DFT results

Compound & Space group & System & Method & Remark & Isotropic ¹¹⁵In hyperfine coupling a [MHz] & Axial ¹¹⁵In hyperfine coupling b (A∥ = a + 2b) [MHz] \\
\hline
bixbyite indium(III) oxide & - & beryllium on the indium site, charge 0, spin 1/2, on the In site with 6 O at a mean 2.19 Å, about C1 symmetry, nucleus: In with 6 O at 2.18 to 2.20 Å, 3.7 Å from the atom with the most spin & PBEsol on HSE06 geometries & a lower, rearranged state exists; the isotropic part lacks core polarization & -20.8 & -0.62 \\
zinc-blende indium phosphide & F-43m & phosphorus vacancy adjacent to tin on the indium site, charge +1, spin 1/2, about Cs symmetry, nucleus: In with 4 P at 2.55 to 2.58 Å, 4.22 Å from the atom with the most spin, mean of 2 alike & r2SCAN on HSE06 geometries & this charge is never the stable one; the isotropic part lacks core polarization; in a test radical the isotropic part was over 25% off the all-electron value & 83.6 & 5.41 \\
monoclinic HfO2 & P21/c & In on Hf's site next to Nb on Hf's site, charge +1, spin 1/2, about C1 symmetry, nucleus: In with 7 O at 2.09 to 2.34 Å, part of the defect, 2.21 Å from the atom with the most spin & DD-PBE0 on HSE06 geometries & the isotropic part lacks core polarization & -68.4 & -1.64 \\
IGZO (InGaZnO4) & P2/m & lithium on the zinc site adjacent to aluminum on the zinc site, Ga and Zn ordered in rows, charge +1, spin 1/2, about C1 symmetry, nucleus: In with 6 O at 2.15 to 2.26 Å, 3.12 Å from the atom with the most spin & HSE & the isotropic part lacks core polarization & -15.8 & -0.53 \\
wurtzite GaN & P63mc & Ca on Ga's site next to In on Ga's site, charge +1, spin 1, about Cs symmetry, nucleus: In with 4 N at 2.08 to 2.12 Å, part of the defect, 4.83 Å from the atom with the most spin & r2SCAN on HSE06 geometries & the isotropic part lacks core polarization & -12.9 & 0.72 \\